Task: estimate the HSE06 hybrid DFT result for interstitial Nb in diamond cubic Si [Fd-3m] (charge +1, spin 1, about C3v symmetry, nucleus: Si with 4 Si at 2.33 to 2.36 Å, 4.82 Å from the atom with the most spin, mean of 3 alike) (remark: sensitive to the k-mesh; the isotropic part lacks core polarization).
Answer: principal ²⁹Si hyperfine value (smallest in size) -14.3 MHz, principal ²⁹Si hyperfine value (middle in size) -14.5 MHz and principal ²⁹Si hyperfine value (largest in size) -20.0 MHz